First-principles data

| Formula | Space group | Theory | E<sub>f</sub> [eV per atom] |
|---|---|---|---|
| potassium strontium beryllium fluoride (K<sub>2</sub>SrBe<sub>2</sub>F<sub>8</sub>) | R-3m | r2SCAN meta-GGA | -3.60 |
| tin tantalum selenide (SnTaSe<sub>2</sub>) | P-6m2 | DFT (PBE) | -0.63 |